Formula, Case, Functional, Remark, Result
bare W(110) surface, "reaction Mo(cht)(CO)3 → C10H7MoO3* + H* (by C-H scission; Mo(cht)(CO)3 = tricarbonyl(cycloheptatriene)molybdenum) at a full inhibitor layer of (dimethylamino)trimethylsilane (bound by SiMe3(NMe2) → SiC5H14N* + ½ H2; 2.0 per nm²), 1.48 nm² supercell, gas pressure 10 Pa", transition-state theory on rev-vdW-DF2//r2SCAN+rVV10, "not checked against measurements; assumes that the H is carried off; the inhibitors move aside, over an unknown barrier; with estimated vibrations", "log10(r_net / s⁻¹) per site at 150 °C, competing reactions neglected -13.9; log10(r_net / s⁻¹) per site at 250 °C, competing reactions neglected -12.2; log10(r_net / s⁻¹) per site at 350 °C, competing reactions neglected -10.9"
"methylated a-SiO₂ slab modeling SiOCH, bearing 2.8 Si-CH₃ groups and 1.4 OH groups per nm²", "reaction OH* + BuCCH → C6H9* + H2O (BuCCH = 1-hexyne), 1.45 nm² supercell, gas pressure 10 Pa", transition-state theory on HSE06-D3(BJ)//r2SCAN+rVV10, r2SCAN+rVV10 missed its lab check on sticking probabilities; one patch of a glass that a learned potential made; the slab may have a lower form; with estimated vibrations, "log10(r_net / s⁻¹) per site at 150 °C, competing reactions neglected -19.6; log10(r_net / s⁻¹) per site at 250 °C, competing reactions neglected -16.1; log10(r_net / s⁻¹) per site at 350 °C, competing reactions neglected -13.6; log10(r_net / s⁻¹) per site at 450 °C, competing reactions neglected -11.9"
clean TiN (100) facet, "reaction [C6H6N]* + Zr(NMe2)4 → NMe2* + [C6H6N]Zr(NMe2)3 (Zr(NMe2)4 = tetrakis(dimethylamido)zirconium) at a full inhibitor layer of aniline (bound by aniline → C6H6N* + ½ H2; 4.5 per nm²), 1.78 nm² supercell, gas pressure 10 Pa", transition-state theory on r2SCAN+rVV10, "not checked against measurements; from a constrained structure, not a true saddle; its electronic state is in doubt; the final products' energy is unknown; with estimated vibrations", "log10(r_net / s⁻¹) per site at 150 °C, competing reactions neglected -47.0; log10(r_net / s⁻¹) per site at 250 °C, competing reactions neglected -39.5; log10(r_net / s⁻¹) per site at 350 °C, competing reactions neglected -34.3"
amorphous Si3N4 with 4.3 NH2 and 4.3 NH per nm², "reaction N-H* + WCl5 → N-WCl4* + HCl at a full inhibitor layer of acetic acid (bound by AcOH + NH2* → C2H3O2* + NH3; 4.3 per nm²), less one molecule per cell,, 1.16 nm² cell, gas at 10 Pa", transition-state theory on optB88-vdW//r2SCAN+rVV10, not checked against measurements; an unconfirmed saddle; its edge-sharing tetrahedra may be unusually reactive; one patch of a glass that a learned potential made; the slab has a lower form; with estimated vibrations, "log10(r_net / s⁻¹) per site at 250 °C, competing reactions neglected -2.1; log10(r_net / s⁻¹) per site at 400 °C, competing reactions neglected -1.9; log10(r_net / s⁻¹) per site at 550 °C, competing reactions neglected -1.7"
"disordered RuO₂/Ru(0001) with 3.8 OH nm⁻², a stand-in for ruthenium's native oxide", "reaction TiCl4 → TiCl3* + Cl*, 1.57 nm² supercell, gas pressure 10 Pa", transition-state theory on optB88-vdW//r2SCAN+rVV10, "r2SCAN+rVV10 missed its lab check on sticking probabilities; a lower path may exist; a structure isn't fully relaxed; its electronic state is in doubt; one patch of a glass that a learned potential made; the product can fall back, so it assumes a further step that takes 1 s; the reference surface relaxed to a lower form", "log10(r_net / s⁻¹) per site at 150 °C, competing reactions neglected -8.0; log10(r_net / s⁻¹) per site at 250 °C, competing reactions neglected -6.4; log10(r_net / s⁻¹) per site at 350 °C, competing reactions neglected -5.4; log10(r_net / s⁻¹) per site at 450 °C, competing reactions neglected -4.6"
amorphous Al2O3 with 7.2 OH per nm², "reaction [C6H5N]H* + HfCl4 → [C6H5N]HfCl3* + HCl at a full inhibitor layer of aniline (bound by aniline + OH* → C6H6N* + H2O; 4.5 per nm²), less one molecule per cell,, 1.11 nm² cell, gas at 10 Pa", transition-state theory on optB88-vdW//r2SCAN+rVV10, not checked against measurements; one patch of a glass that a learned potential made; the slab has a lower form; with estimated vibrations, "log10(r_net / s⁻¹) per site at 150 °C, competing reactions neglected -6.8; log10(r_net / s⁻¹) per site at 250 °C, competing reactions neglected -3.7; log10(r_net / s⁻¹) per site at 350 °C, competing reactions neglected -3.0"
bare Co(0001) surface, "reaction Ru(EtCp)(NC4H4) → Ru(EtCp)* + NC4H4* (Ru(EtCp)(NC4H4) = (ethylcyclopentadienyl)(pyrrolyl)ruthenium), 0.84 nm² supercell, gas pressure 10 Pa", transition-state theory on rev-vdW-DF2//r2SCAN+rVV10, "this method missed its lab check on sticking probabilities; crowded by its periodic images; from a constrained structure, not a true saddle; the adsorbed molecule has a nearly broken bond; the product can fall back, so it assumes a further step that takes 1 s; with estimated vibrations", "log10(r_net / s⁻¹) per site at 150 °C, competing reactions neglected -10.2; log10(r_net / s⁻¹) per site at 250 °C, competing reactions neglected -8.1; log10(r_net / s⁻¹) per site at 350 °C, competing reactions neglected -6.7; log10(r_net / s⁻¹) per site at 450 °C, competing reactions neglected -5.7"
amorphous HfO2 with 6.7 OH per nm², "reaction [C4H9S]* + Hf(NEtMe)4 → NEtMe* + [C4H9S]Hf(NEtMe)3 (Hf(NEtMe)4 = tetrakis(ethylmethylamido)hafnium) at a full inhibitor layer of butanethiol (bound by BuSH + OH* → C4H9S* + H2O; 3.3 per nm²), 1.19 nm² cell, gas at 10 Pa", transition-state theory on HSE06-D3(BJ)//r2SCAN+rVV10, "not checked against measurements; from a constrained structure, not a true saddle; one patch of a glass that a learned potential made; with estimated vibrations", "log10(r_net / s⁻¹) per site at 150 °C, competing reactions neglected -11.2; log10(r_net / s⁻¹) per site at 250 °C, competing reactions neglected -10.4; log10(r_net / s⁻¹) per site at 350 °C, competing reactions neglected -9.9"
bare Ru(0001) surface, "reaction Ru(tmm)(CO)3 → Ru(tmm)(CO)2* + CO* (Ru(tmm)(CO)3 = tricarbonyl(trimethylenemethane)ruthenium) at a full inhibitor layer of trimethylamine (bound by NMe3 → C3H8N* + ½ H2; 3.2 per nm²), 1.57 nm² supercell, gas pressure 10 Pa", transition-state theory on rev-vdW-DF2//r2SCAN+rVV10, "not checked against measurements; from a constrained structure, not a true saddle; other bonds change too; the inhibitors move aside, over an unknown barrier; the top may be a constrained point on the way into the layer; with estimated vibrations", "log10(r_net / s⁻¹) per site at 150 °C, competing reactions neglected -12.1; log10(r_net / s⁻¹) per site at 250 °C, competing reactions neglected -10.0; log10(r_net / s⁻¹) per site at 350 °C, competing reactions neglected -8.5"
bare Cu(111) surface, "reaction RuO4 → RuO4* (between the inhibitors) at a full inhibitor layer of benzotriazole (bound by benzotriazole → C6H4N3* + ½ H2; 4.7 per nm²), less one molecule per cell,, 1.48 nm² supercell, gas pressure 10 Pa", transition-state theory on r2SCAN+rVV10, "not checked against measurements; from a constrained structure, not a true saddle; the adsorbed precursor is ionized, so this holds only at about one per cell; the inhibitors move aside, over an unknown barrier; the top may be a constrained point on the way into the layer; with estimated vibrations", "log10(r_net / s⁻¹) per site at 150 °C, competing reactions neglected 4.3; log10(r_net / s⁻¹) per site at 250 °C, competing reactions neglected 4.1; log10(r_net / s⁻¹) per site at 350 °C, competing reactions neglected 3.8"
amorphous TiO2 with 4.1 OH per nm², "reaction O-H* + Ru(tmm)(CO)3 → O-Ru(CO)3(tmm·H)* (Ru(tmm)(CO)3 = tricarbonyl(trimethylenemethane)ruthenium) at a full inhibitor layer of 3-hexyne (bound by hexyne + H* → C6H11*; 2.7 per nm²), less one molecule per cell,, 1.46 nm² cell, gas at 10 Pa", transition-state theory on r2SCAN+rVV10, "not checked against measurements; one patch of a glass that a learned potential made; the product can fall back, so it assumes a further step that takes 1 s; with estimated vibrations", "log10(r_net / s⁻¹) per site at 150 °C, competing reactions neglected -6.9; log10(r_net / s⁻¹) per site at 250 °C, competing reactions neglected -7.8; log10(r_net / s⁻¹) per site at 350 °C, competing reactions neglected -8.8"
bare Mo(110), "reaction MoO2Cl2 → MoO2Cl* + Cl* at a full inhibitor layer of butanoic acid (bound by nPrCOOH → C4H7O* + O* + ½ H2; 3.9 per nm²), 1.54 nm² cell, gas at 10 Pa", transition-state theory on rev-vdW-DF2//r2SCAN+rVV10, "not checked against measurements; a lower path may exist; from a constrained structure, not a true saddle; the inhibitors move aside, over an unknown barrier; the product can fall back, so it assumes a further step that takes 1 s; the top may be a constrained point on the way into the layer; with estimated vibrations", "log10(r_net / s⁻¹) per site at 250 °C, competing reactions neglected -4.6; log10(r_net / s⁻¹) per site at 400 °C, competing reactions neglected -6.7; log10(r_net / s⁻¹) per site at 550 °C, competing reactions neglected -8.1"
"Cu₂O(100) with bridging OH at an areal density of 5.6/nm², standing in for copper's native oxide", "reaction O-H* + Ru(EtCp)(NC4H4) → O-Ru(EtCp)* + pyrrole (Ru(EtCp)(NC4H4) = (ethylcyclopentadienyl)(pyrrolyl)ruthenium), 1.43 nm² supercell, gas pressure 10 Pa", transition-state theory on r2SCAN+rVV10, this method missed its lab check on sticking probabilities; a higher saddle may lie on the way, "log10(r_net / s⁻¹) per site at 150 °C, competing reactions neglected -2.9; log10(r_net / s⁻¹) per site at 250 °C, competing reactions neglected -2.6; log10(r_net / s⁻¹) per site at 350 °C, competing reactions neglected -2.4; log10(r_net / s⁻¹) per site at 450 °C, competing reactions neglected -2.2"
amorphous Ta₂O₅ surface bearing 4.7 OH groups per nm², "reaction O-H* + MoCl5 → O-MoCl4* + HCl at a full inhibitor layer of (dimethylamino)trimethylsilane (bound by SiMe3(NMe2) + H* → SiC3H9* + C2H7N; 3.9 per nm²), 1.27 nm² supercell, gas pressure 10 Pa", transition-state theory on rev-vdW-DF2//r2SCAN+rVV10, "not checked against measurements; a surface atom is drawn up, over an unknown barrier; from a constrained structure, not a true saddle; one patch of a glass that a learned potential made; the final products' energy is unknown; the slab has a lower form; with estimated vibrations", "log10(r_net / s⁻¹) per site at 250 °C, competing reactions neglected -37.1; log10(r_net / s⁻¹) per site at 400 °C, competing reactions neglected -29.0; log10(r_net / s⁻¹) per site at 550 °C, competing reactions neglected -23.7"
hydroxylated monoclinic ZrO₂ (1̄11) surface with a bridging OH density of 4.5 nm⁻², "reaction O-H* + Hf(NMe2)4 → O-Hf(NMe2)3* + HNMe2 (Hf(NMe2)4 = tetrakis(dimethylamido)hafnium) at a full inhibitor layer of butanal (bound by butanal + H* → C4H9O*; 3.0 per nm²), 1.33 nm² supercell, gas pressure 10 Pa", transition-state theory on r2SCAN+rVV10, not checked against measurements; an unconfirmed saddle; the separated products may be too high; with estimated vibrations, "log10(r_net / s⁻¹) per site at 150 °C, competing reactions neglected -10.9; log10(r_net / s⁻¹) per site at 250 °C, competing reactions neglected -10.2; log10(r_net / s⁻¹) per site at 350 °C, competing reactions neglected -9.8"